PBEsol on r2SCAN geometries predicts that substitutional Ge on the Nb site in amorphous NbN (mean over sites) (remark: not checked against measurements; a learned potential made the glass; other atoms move most in some hops; some hops don't start from their lowest state; sites were chosen for an easy hop of the host's atom) has a barrier to hop into a neighbouring Nb vacancy of 0.55 eV.
RPBE on r2SCAN geometries gives K on Nb's site in amorphous NbN (mean over sites) (remark: not checked against measurements; a learned potential made the glass; only 1 site gave a value; sites were chosen for an easy hop of the host's atom) a barrier to hop into a neighbouring Nb vacancy of 0.46 eV and an activation energy of the vacancy hop relative to Nb's own (barrier difference less binding) of -1.68 eV.